{"formula": "Ge dangling bond (backed by two Si and one Ge) with Sb in place of the Ge near the interface of SiO2 on relaxed Si0.5Ge0.5(001)", "case": "Si0.5Ge0.5 side of interface 1, d = 0.9 Å", "xc": "HSE", "remark": "one site in one model; this method missed its lab check", "one third of the trace of the 121Sb hyperfine tensor A, atom with the most spin, charge state +1 [MHz]": -273.4}